compound; case; theory; remark; binding energy to a neighbouring Ru vacancy (positive if they attract) [eV]
Ru-site Na in amorphous Ru₃₇Ta₃₇N₂₆; averaged over the different sites; RPBE on r2SCAN geometries; "not checked against measurements; a learned potential made the glass; only 1 site gave a value; sites were chosen for an easy hop of the host's atom"; 0.33
Ru-site Sb in amorphous Ru₅₀Ti₅₀; averaged over the different sites; PBEsol on r2SCAN geometries; "not checked against measurements; a learned potential made the glass; sites were chosen for an easy hop of the host's atom"; 0.40